First-principles data

Calculations on RbKCdO2 [I4mm] with revTPSS yield an electron effective mass m* of 0.70 m₀.

With r2SCAN+rVV10, we obtain for HgMg4SSe4 [R3m, no. 160] an electron effective mass m* of 0.17 m₀.

Calculations on CsCdAs [P4/nmm] with DFT-r2SCAN yield an electron effective mass m* of 0.23 m₀.

Calculations on CsCdTlCl6 [P312] with HLE17 yield an electron effective mass m* of 1.99 m₀.

Calculations on Sr2SCl2 [P-3m1] with r2SCAN+rVV10 yield an electron effective mass m* of 0.57 m₀.

With AM05, we obtain for ScRhZn3Cd [R3m] an electron effective mass m* of 1.18 m₀.

Calculations on silver zinc mercury iodide (AgZnHgI5) [P1, no. 1] with DFT-r2SCAN yield an electron effective mass m* of 0.48 m₀.

With DFT-PBEsol, we obtain for cesium potassium tin oxide (CsKSn2O3) [C2, no. 5] an electron effective mass m* of 0.74 m₀.

Calculations on barium lead molybdenum oxide (BaPbMo2O8) [I-4, no. 82] with vdW-DF-C09 yield an electron effective mass m* of 1.29 m₀.

Calculations on mercury vanadium oxide (HgV2O6) [Amm2, no. 38] with DFT-PBEsol yield an electron effective mass m* of 1.07 m₀.

With DFT-HSE06, we obtain for CsLi2RbS4Sn2 [Cm, no. 8] (remark: doubtful: it relaxed to a cell whose proportions differ from the given one's by over 8%) an electron effective mass m* of 0.34 m₀.

Calculations on AsF5N2 [Immm, no. 71] with r2SCAN+D3(BJ) yield an electron effective mass m* of 1.41 m₀.

Calculations on BK3O3 [P6_3/m, no. 176] with DFT (LDA) yield an electron effective mass m* of 0.84 m₀.

With DFT-HSE06, we obtain for silver zinc lead sulfide (Ag2ZnPbS4) [I-4, no. 82] an electron effective mass m* of 0.13 m₀.

With HSE12s, we obtain for barium calcium selenide (BaCaSe6) [Amm2, no. 38] an electron effective mass m* of 0.30 m₀.

Calculations on GeO6Y2Zn [R3, no. 146] with r2SCAN+D3(BJ)-ATM yield an electron effective mass m* of 0.49 m₀.

With HISS+SOC, we obtain for thallium tin cadmium telluride (Tl2SnCd2Te4) [C2/m, no. 12] (remark: doubtful) an electron effective mass m* of 0.37 m₀.

Calculations on Cu2Ga2SeTe3 [C2, no. 5] with DFT-PBEsol (remark: doubtful: the gap is so narrow that the bands may be inverted) yield an electron effective mass m* of 0.03 m₀.

Calculations on BaHN [I4mm, no. 107] with DFT-r2SCAN yield an electron effective mass m* of 0.45 m₀.

With DFT (LDA), we obtain for Br2CaClNa [Cmcm, no. 63] an electron effective mass m* of 0.33 m₀.

Calculations on CdK2S4Si [I-42m, no. 121] with DFT-PBEsol yield an electron effective mass m* of 0.33 m₀.

Calculations on indium gallium aluminum nitride (In2Ga2AlN5) [I-4m2, no. 119] with DFT-HSE06 yield an electron effective mass m* of 0.17 m₀.

Calculations on lithium scandium tin oxide (LiScSn2O6) [R3, no. 146] with DFT-PBEsol yield an electron effective mass m* of 0.42 m₀.

With DFT-PBEsol, we obtain for calcium magnesium vanadium oxide (Ca2MgVO4) [Cmmm, no. 65] (remark: not the ground state; doubtful) an electron effective mass m* of 0.89 m₀.

With DFT-r2SCAN, we obtain for magnesium cadmium zinc selenide (MgCd2ZnSe4) [P-42m, no. 111] an electron effective mass m* of 0.14 m₀.

With DFT-r2SCAN, we obtain for ZnCdO4 [P21/c] (remark: doubtful) an electron effective mass m* of 1.36 m₀.

Calculations on As3B3GaSb [P3m1, no. 156] with DFT-r2SCAN (remark: doubtful: the gap is so narrow that the bands may be inverted) yield an electron effective mass m* of 0.28 m₀.

With DFT-HSE06, we obtain for AsCd2Sb3SiSn [P1, no. 1] an electron effective mass m* of 0.04 m₀.

Calculations on Na3Ba3AsSb2 [P-62m] with DFT-r2SCAN yield an electron effective mass m* of 0.27 m₀.

Calculations on calcium copper selenide (CaCu2Se2) [P-3m1, no. 164] with OFR2 yield an electron effective mass m* of 0.13 m₀.

Calculations on cesium sodium zinc sulfide (CsNaZnS2) [C2/c, no. 15] with DFT-r2SCAN yield an electron effective mass m* of 0.28 m₀.

With DFT-PBEsol, we obtain for Be2S5SeZn4 [P3m1, no. 156] an electron effective mass m* of 0.21 m₀.